Calculations on Ca2O4Pt [Cmmm, No. 65] with HSE06 yield an a of 6.812 angstrom, a lattice constant b of 9.227 angstrom, a c-axis lattice parameter of 3.218 angstrom, a density of 5.570 g cm⁻³ and a mean nearest-neighbour distance of 2.135 angstrom.